Compound; Symmetry; Theory; Result; observed
orthorhombic cesium bismuth oxide Cs₅BiO; No. 71; r2SCAN+rVV10 shifted to the HSE06 gap; "calculated absorption onset energy minus bandgap 0.36 eV; photon energy hν at the 10 per micron onset of direct absorption 1.76 eV; α_dir(589 nm) 9.8 per μm; limiting efficiency of a 0.5-micrometre-thick solar cell based on the direct absorption spectrum 18.7 %"; -
tetragonal V₂Ni₉Rh intermetallic; No. 123; r2SCAN meta-GGA; ρλ product along the least favorable axis 57.0 ×10⁻¹⁶ Ω m²; -
BaMg2(PO4)2; R-3; r2SCAN meta-GGA; volume per atom 12.1 A^3/atom; -
cubic cesium silver scandium bromide Cs₂AgScBr₆; No. 225; r2SCAN+rVV10; formation energy -1.75 eV atom⁻¹; -
tetragonal cerium thorium sulfide CeTh₃S₈; No. 139; r2SCAN meta-GGA; "3p orbital population per S atom (occupied states) 4.5; normalized first moment of the occupied S 3p projected density of states about the VBM -1.85 eV"; -
monoclinic CsH₄I₃; No. 12; r2SCAN+rVV10; "mean atoms-in-molecules (AIM) charge on Cs 0.83 e; mean atoms-in-molecules (AIM) charge on H -0.01 e; mean atoms-in-molecules (AIM) charge on I -0.27 e"; -
La2TiPt4Ga3; P-4m2; r2SCAN meta-GGA; DOS(EF) 0.68 per eV per atom; -
tetragonal lanthanum magnesium silicide LaMg₆Si₂; No. 123; r2SCAN meta-GGA; "CIE L* 86; a* value -1; CIELAB b* 2; CIELAB chroma C* 2"; -
DyCoGe; Pnma; r2SCAN meta-GGA; "average Bader volume of Dy 16.3 Å3; average Bader volume of Co 15.6 Å3; average Bader volume of Ge 21.0 Å3"; -
monoclinic rubidium calcium plutonium sulfide Rb₃CaPu₂S₆; No. 12; r2SCAN+rVV10; total DOS at the Fermi energy calculated with SOC 0.56 per eV per atom; -
monoclinic HP₂; No. 12; r2SCAN+rVV10; "energy above the ground-state hull 12 meV atom⁻¹; cohesive energy 3.14 eV atom⁻¹; density 2.07 g/cm³"; HP2 (phase not stated): density 1.83 g/cm³ (292 K)
orthorhombic TiAl intermetallic; No. 51; r2SCAN meta-GGA; K0 115 GPa; TiAl (γ, P4/mmm): bulk modulus 110 GPa (298 K)